* Ba2HfFeO6 (space group Fm-3m), N substituting for O, 1 in 18: r²SCAN total magnetization of the cell 7.001 Bohr magnetons, largest on-site spin moment 1.966 Bohr magnetons
* tetragonal AgLaMo$_2$O$_8$ (space group I-4, #82), Zn at the Ag position, 1-in-4 replacement: PBEsol (remark: doubtful) total magnetization of the cell 0.333 Bohr magnetons, largest on-site spin moment 0.047 Bohr magnetons
* tetragonal I$_3$NaO$_8$ (space group P-4, #81), P at the O position (site 4 of 4), 6.25% P-doped: PBEsol+SOC total magnetization of the cell 1 Bohr magnetons, largest on-site spin moment 0.376 Bohr magnetons, largest single-atom μ$_{orb}$ (magnitude) 0.005 Bohr magnetons
* trigonal CrI$_3$ (space group P-31m, #162), neutral I vacancy defect, 24 atoms per supercell: MS1 total magnetization of the cell 19 Bohr magnetons, largest on-site spin moment 3.436 Bohr magnetons
* GdFeO3-type O$_3$TiY, Cl at the O position (5-fold site), 1-in-24 replacement: r2SCAN+D3(BJ)-ATM total magnetization of the cell 9 Bohr magnetons, largest on-site spin moment 0.858 Bohr magnetons
* monoclinic ISbTe (space group C2/m, #12), neutral Te-on-Sb antisite defect, 36 atoms per supercell: r2SCAN+D3(BJ) total magnetization of the cell 1 Bohr magnetons, largest on-site spin moment 0.318 Bohr magnetons
* trigonal CsF$_6$NaPb (space group P312, #149), In at the Pb position, 25% In-doped: PBEsol total magnetization of the cell 1 Bohr magnetons, largest on-site spin moment 0.148 Bohr magnetons
* monoclinic Ag$_2$O$_3$Se (space group P2$_1$/c, #14), Sb at the Se position, 1-in-8 replacement: r²SCAN total magnetization of the cell 1 Bohr magnetons, largest on-site spin moment 0.343 Bohr magnetons
* Ni2SiO4 (space group Fd-3m), Ag substituting for Si, 1 in 4: r²SCAN total magnetization of the cell 13 Bohr magnetons, largest on-site spin moment 1.615 Bohr magnetons
* orthorhombic CdO$_3$Sn (space group Pnma, #62), vanadium at the Sn position, 1-in-8 replacement: N12 total magnetization of the cell 0.926 Bohr magnetons, largest on-site spin moment 0.880 Bohr magnetons
* monoclinic CdHgSSe (space group Cm, #8), As at the S position (site 1 of 4), 1-in-8 replacement: SOGGA (remark: doubtful) total magnetization of the cell 0.332 Bohr magnetons, largest on-site spin moment 0.067 Bohr magnetons
* hexagonal Fe$_3$Hf$_2$Sn (space group P6$_3$/mmc, #194), neutral Hf vacancy defect, 36 atoms per supercell: PBEsol (remark: doubtful) total magnetization of the cell 23.94 Bohr magnetons
* tetragonal Cu$_2$RuTi$_3$ (space group P4/mmm, #123), neutral Ru vacancy defect, 24 atoms per supercell: PBEsol (remark: doubtful) total magnetization of the cell 2.756 Bohr magnetons
* L12 CrPt$_3$ (space group Pm-3m, #221), In at the Cr position, 1-in-8 replacement: BLYP (remark: doubtful) total magnetization of the cell 19.03 Bohr magnetons
* Cd8SSe7 (space group P3m1), neutral Cd vacancy (site 6 of 8), 48-atom cell: LDA (remark: doubtful: the moment doesn't fit the electron count, so bands are partly filled on this k-mesh) total magnetization of the cell 0.821 Bohr magnetons, largest on-site spin moment 0.139 Bohr magnetons
* cubic Ga$_4$Mn (space group Im-3m, #229), Al at the Mn position, 1-in-8 replacement: r2SCAN+rVV10 (remark: doubtful) total magnetization of the cell 1.194 Bohr magnetons